Computed values

We ran r2SCAN on the neutral In vacancy (site 1 of 2) in Al3 In3 N8 Y2 (P-4, tetragonal) (32-atom supercell) and found that its mean outward shift of the defect site's first shell of neighbours is 0.501 Å and its largest shift of a host atom is 0.802 Å.
We ran r2SCAN on a neutral S-on-Se antisite (site 2 of 2) in Pb5S2Se2Te (Cm) (30-atom cell) and found that its mean outward shift of the defect site's first shell of neighbours is -0.053 Å and its largest shift of a host atom is 0.069 Å.
We ran r2SCAN on a neutral Ca-on-Mg antisite (site 2 of 3) in CaMg5Se6 (C2/m) (36-atom cell) and found that its mean outward shift of the defect site's first shell of neighbours is 0.098 Å and its largest shift of a host atom is 0.106 Å.
When a neutral Ge vacancy (4-fold site) in HfGe4SiN8 (R3m) (28-atom cell) is calculated with PBEsol, the mean outward shift of the defect site's first shell of neighbours is 0.177 Å and the largest shift of a host atom is 0.205 Å.
When a neutral Na-on-Ba antisite in NaBa3SbO6 (R-3c) (44-atom cell) is calculated with r2SCAN, the mean outward shift of the defect site's first shell of neighbours is 0.019 Å and the largest shift of a host atom is 0.085 Å.
We ran r2SCAN on neutral Rh on the Cr site in Co1 Cr1 Rh2 (I4/mmm, tetragonal) (32-atom supercell) and found that its mean outward shift of the defect site's first shell of neighbours is -0.004 Å and its largest shift of a host atom is 0.064 Å.
When a neutral Rh vacancy (site 4 of 4) in SrLa3Rh8 (R3m) (36-atom cell) is calculated with r2SCAN, the mean outward shift of the defect site's first shell of neighbours is 0.020 Å and the largest shift of a host atom is 0.108 Å.
We ran r2SCAN on neutral Ti on the Al site in Al3 Cu1 Ti2 (P6₃/mmc, hexagonal) (36-atom supercell) and found that its mean outward shift of the defect site's first shell of neighbours is 0.003 Å and its largest shift of a host atom is 0.053 Å.
When neutral Cs on the K site in Cl4 Cs3 K1 (Cmmm, orthorhombic) (32-atom supercell) is calculated with r2SCAN, the mean outward shift of the defect site's first shell of neighbours is 0.178 Å and the largest shift of a host atom is 0.186 Å.
We ran r2SCAN on the neutral Pd vacancy (site 4 of 4) in Hf2 Pd9 Zr1 (P4/mmm, tetragonal) (24-atom supercell) and found that its mean outward shift of the defect site's first shell of neighbours is -0.024 Å and its largest shift of a host atom is 0.074 Å.
When the neutral O vacancy (site 3 of 4) in Bi1 H1 O6 Se2 (Cmc2₁, orthorhombic) (60-atom supercell) is calculated with rVV10, the mean outward shift of the defect site's first shell of neighbours is -0.271 Å and the largest shift of a host atom is 1.332 Å.
We ran r2SCAN on neutral Ni on the Fe site (next to 4 Fe, 4 Ni and 4 Pd) in Fe3 Ni3 Pd1 Pt1 (P4mm, tetragonal) (32-atom supercell) and found that its mean outward shift of the defect site's first shell of neighbours is -0.012 Å and its largest shift of a host atom is 0.028 Å.
We ran r2SCAN on the neutral Pt vacancy (next to 2 Ag, 8 Pt and 2 Zr) in Ag1 Pt6 Zr1 (P4/mmm, tetragonal) (32-atom supercell) and found that its mean outward shift of the defect site's first shell of neighbours is -0.047 Å and its largest shift of a host atom is 0.146 Å.
When neutral W on the Cr site in B1 Cr1 W1 (Immm, orthorhombic) (30-atom supercell) is calculated with r2SCAN, the mean outward shift of the defect site's first shell of neighbours is 0.068 Å and the largest shift of a host atom is 0.114 Å.
When the neutral Ga vacancy (site 3 of 6) in Ga6 N1 P5 (P3m1, trigonal) (48-atom supercell) is calculated with r2SCAN, the mean outward shift of the defect site's first shell of neighbours is -0.117 Å and the largest shift of a host atom is 0.159 Å.
When neutral Nb on the Mo site in Mo1 Nb1 O4 (I-4m2, tetragonal) (30-atom supercell) is calculated with r2SCAN, the mean outward shift of the defect site's first shell of neighbours is -0.047 Å and the largest shift of a host atom is 0.128 Å.